First-principles data

## (0001) C14 Laves phase ZrTc2 surface
learned potential, on a structure that it relaxed and DFT didn't results
machine-learning force field (MLFF) adsorption energy ΔE_ads of N at a geometry relaxed only with the MLFF: -1.30 eV
machine-learning force field (MLFF) adsorption energy ΔE_ads of O at a geometry relaxed only with the MLFF: -1.88 eV
ΔE_N* − ΔE_O* (ML potential, geometry relaxed by the same potential and not by DFT): 0.58 eV

## cobalt rhodium germanide CoRh4Ge2 [P4/mmm], (001)-oriented surface, slab: large
learned potential, on a structure that it relaxed and DFT didn't results
machine-learning force field (MLFF) adsorption energy ΔE_ads of N at a geometry relaxed only with the MLFF: -0.41 eV
machine-learning force field (MLFF) adsorption energy ΔE_ads of O at a geometry relaxed only with the MLFF: 0.90 eV
ΔE_N* − ΔE_O* (ML potential, geometry relaxed by the same potential and not by DFT): -1.31 eV

## CoNi2Rh2IrPt4 [P4mm], (105) surface, slab: large
learned potential, on a structure that it relaxed and DFT didn't results
machine-learning force field (MLFF) adsorption energy ΔE_ads of N at a geometry relaxed only with the MLFF: -0.09 eV
machine-learning force field (MLFF) adsorption energy ΔE_ads of O at a geometry relaxed only with the MLFF: 0.60 eV
ΔE_N* − ΔE_O* (ML potential, geometry relaxed by the same potential and not by DFT): -0.70 eV

## (100) antiferrodistortive europium(II) titanate surface
learned potential, on a structure that it relaxed and DFT didn't results
machine-learning force field (MLFF) adsorption energy ΔE_ads of N at a geometry relaxed only with the MLFF: 2.78 eV